Simulation summary

compound & space group & functional & result & experiment \\
\hline
HfPdSi & Pnma & r2SCAN & average volume of hafnium atoms by Bader partitioning 13.7 Å³; average volume of palladium atoms by Bader partitioning 18.1 Å³; average volume of silicon atoms by Bader partitioning 16.3 Å³ & - \\
Cr1 O6 W1 Y1 & P-31c & r2SCAN+U & mean Bader effective charge QB of Y 2.35 e; mean Bader effective charge QB of Cr 1.88 e; mean Bader effective charge QB of W 3.23 e; mean Bader effective charge QB of O -1.24 e & - \\
Cu2 Ga2 In1 & P6₃/mmc & r2SCAN & distance between the nearest copper and gallium atoms 2.48 Å; distance between the nearest copper and indium atoms 2.66 Å & - \\
Sr3Pd8Au & R-3m & r2SCAN & reflectance (λ = 450 nm) 51 %; reflectance (λ = 550 nm) 54 %; reflectance (λ = 633 nm) 57 %; reflectance (λ = 650 nm) 57 % & - \\
Ir1 Mn2 Si1 & I-4m2 & r2SCAN & average volume of manganese atoms by Bader partitioning 10.3 Å³; average volume of iridium atoms by Bader partitioning 19.4 Å³; average volume of silicon atoms by Bader partitioning 12.8 Å³ & - \\
C₄H₁₆Mn₂N₂O₁₄P₂ & P2₁/c & r2SCAN+U+rVV10 & maximum local spin magnetic moment μ_spin within a sphere 4.22 μB; E(best non-AM order) − E(best AM order) -2.0 meV per magnetic atom & - \\
Al2 La1 Ni1 & Cmcm & r2SCAN & average volume of lanthanum atoms by Bader partitioning 23.8 Å³; average volume of nickel atoms by Bader partitioning 26.5 Å³; average volume of aluminum atoms by Bader partitioning 14.5 Å³ & - \\
Ge1 Ni2 Pt6 & C2/m & r2SCAN & intraband plasma frequency 3.78 eV; Fermi-surface rms average of vF 3.24 ×10⁵ m/s; product of electrical resistivity ρ and carrier mean free path λ 13.1 ×10⁻¹⁶ Ω m²; ħω_p,min 3.46 eV; ħω_p (max) 4.19 eV; ρλ along the most favorable axis 11.5 ×10⁻¹⁶ Ω m² & - \\
C7H5IO & P212121 & r2SCAN+rVV10 & 2p orbital population per C atom (occupied states) 2.7; VBM-referenced center of mass of the occupied C 2p partial DOS -4.85 eV; 1s orbital population per H atom (occupied states) 0.7; VBM-referenced center of mass of the occupied H 1s partial DOS -5.88 eV; 2p orbital population per O atom (occupied states) 4.6; VBM-referenced center of mass of the occupied O 2p partial DOS -3.71 eV & - \\
Mg5 Sb1 Y6 & Cmmm & r2SCAN & reflectance (λ = 450 nm) 53 %; reflectance (λ = 550 nm) 55 %; reflectance (λ = 633 nm) 58 %; reflectance (λ = 650 nm) 59 % & - \\
Cs1 O8 P2 U1 & C2/m & r2SCAN+U & elastic constant C11 34.1 GPa; elastic constant C12 21.8 GPa; elastic constant C13 7.6 GPa; elastic constant C22 97.5 GPa; elastic constant C23 15.1 GPa; elastic constant C33 32.5 GPa & - \\
Ga1 Mo1 O6 Sb1 & P4₂nm & HSE06 & calculated band gap 1.9 eV & - \\
Cs1 P1 S5 Ti1 & P-1 & r2SCAN+rVV10 shifted to the HSE06 gap & calculated offset of the absorption onset above the band gap 0.23 eV; absorption threshold for vertical transitions at α = 10 μm⁻¹ 2.62 eV; absorption coefficient at 589 nm from direct transitions 0.00 per μm; ideal solar cell efficiency η (thickness L = 0.5 μm, direct absorption) 14.1 % & - \\
Fe1 Na1 O4 P1 & Pnma & HSE06 & calculated direct band gap 3.95 eV & - \\
F3 Ga1 & Pm-3m & HSE06 & calculated direct band gap 7.83 eV; calculated band gap in the presence of spin-orbit coupling 7.09 eV & F3 Ga1 (R-3c): band gap 9.8 eV \\
Hf1 La1 Rh2 & P4/mmm & r2SCAN & 4d orbital population per Rh atom (occupied states) 8.3; mean energy of the filled rhodium 4d states measured from the Fermi level -2.76 eV & - \\
Au1 Rh2 Te3 Y6 & C2/m & r2SCAN+rVV10 & 5s orbital population per Te atom (occupied states) 1.7; mean energy of the filled tellurium 5s states measured from the Fermi level -11.86 eV; 5p orbital population per Te atom (occupied states) 4.6; mean energy of the filled tellurium 5p states measured from the Fermi level -3.44 eV & - \\
Al2 Ca5 N4 & Cmce & r2SCAN & average volume of calcium atoms by Bader partitioning 14.0 Å³; average volume of aluminum atoms by Bader partitioning 16.4 Å³; average volume of nitrogen atoms by Bader partitioning 20.7 Å³ & - \\
Ir9 Ti1 Zr2 & P4/mmm & r2SCAN & Fermi-level DOS projected onto Zr 4d orbitals (per eV per Zr atom) 0.29; Fermi-level DOS projected onto Ti 3d orbitals (per eV per Ti atom) 0.43; Fermi-level DOS projected onto Ir 5d orbitals (per eV per Ir atom) 0.65 & - \\
Ge1 Li5 P3 & P2₁/c & r2SCAN & 4s orbital population per Ge atom (occupied states) 1.2; VBM-referenced center of mass of the occupied Ge 4s partial DOS -9.73 eV; 4p orbital population per Ge atom (occupied states) 2.5; 3p orbital population per P atom (occupied states) 4.4; VBM-referenced center of mass of the occupied P 3p partial DOS -2.10 eV & - \\
Ca2Ir3O8 & R-3m & r2SCAN & local magnetic moment on Ir 0.14 μB & - \\
Ag1 Mn2 Se4 & Fd-3m & r2SCAN & mean Bader effective charge QB of Ag 0.35 e; mean Bader effective charge QB of Mn 1.19 e; mean Bader effective charge QB of Se -0.68 e & - \\
F1 Ti1 & R-3m & r2SCAN+U+rVV10 & C_abs/V of a small sphere in water (400–700 nm) 14 μm²/μm³; C_abs/V of a small sphere in water (700–1350 nm) 3.3 μm²/μm³ & - \\
La5 Sn11 & Immm & r2SCAN & calculated band gap 0.0 eV & - \\
Au4 In4 Sr1 & P4₂/nmc & r2SCAN & absorptive part of the interband relative permittivity at 0.5 eV 117; absorptive part of the interband relative permittivity at 0.75 eV 74; absorptive part of the interband relative permittivity at 1 eV 39; absorptive part of the interband relative permittivity at 1.25 eV 27; absorptive part of the interband relative permittivity at 1.5 eV 23; absorptive part of the interband relative permittivity at 2 eV 18 & - \\
Bi3 Pt4 Sn1 Sr2 & P-4m2 & r2SCAN+rVV10 & mean Bader effective charge QB of Sr 1.45 e; mean Bader effective charge QB of Pt -1.09 e; mean Bader effective charge QB of Sn 0.45 e; mean Bader effective charge QB of Bi 0.34 e & - \\
Pt1 Ru1 Ta2 & C2/m & r2SCAN & C_abs/V of a small sphere in water (400–700 nm) 11 μm²/μm³; C_abs/V of a small sphere in water (700–1350 nm) 4.1 μm²/μm³ & - \\
Li1 Na1 O4 Tc1 & Cmcm & HSE06 & size of the largest magnetic moment inside any technetium atomic sphere 0.43 μB; size of the largest magnetic moment inside any oxygen atomic sphere 0.10 μB & - \\
Cu15 La2 Mn2 & R-3m & r2SCAN & dNN(Mn–Mn) 2.45 Å; dNN(Cu–Cu) 2.47 Å; distance between the nearest lanthanum and copper atoms 3.08 Å & - \\
NaScGeTe3 & P21/m & r2SCAN+rVV10 & unsigned quadrupole coupling constant (QCC) of Sc 3.93 MHz; highest NQR transition frequency for Sc 0.843 MHz; Vzz(Ge) -3.63 ×10²¹ V/m²; Ge quadrupolar asymmetry parameter ηQ 0.63; unsigned quadrupole coupling constant (QCC) of Ge 17.2 MHz; highest NQR transition frequency for Ge 2.78 MHz & - \\
K2 O12 Os3 Rh1 & R-3m & HSE06 & calculated band gap 0.1 eV & - \\
In1 Ni2 Sc2 & P4/mbm & r2SCAN & worst-axis ρ0λ 25.4 ×10⁻¹⁶ Ω m² & - \\